Task: estimate the r²SCAN result for CuAgHgSiS4 [I-4].
Answer: bulk modulus 72 GPa

Q: What does PBEsol give for Mg2TiAu3 [P4/mmm]?
A: The bulk modulus is 107 GPa.

Q: What does PET-MAD-S 1.6 (machine-learned potential) give for W5GeSi9 [I4mm]?
A: The bulk modulus is 200 GPa.

Q: What does MACE-MPA-0 (machine-learned potential) give for ZrTa2Si2 [P4/mbm]?
A: The bulk modulus is 163 GPa.

Task: estimate the PET-OMAD-S (machine-learned potential) result for Ba6PtS5 [C2/m].
Answer: bulk modulus 44 GPa

Task: estimate the MACE-MPA-0 (machine-learned potential) result for Ta2RuNiSi2 [R3m].
Answer: bulk modulus 222 GPa

Task: estimate the SevenNet-l3i5 (machine-learned potential) result for Sr2SiO4 [P21/m].
Answer: bulk modulus 61 GPa

Task: estimate the PBEsol result for ScNi2Sb [P63/mmc].
Answer: bulk modulus 140 GPa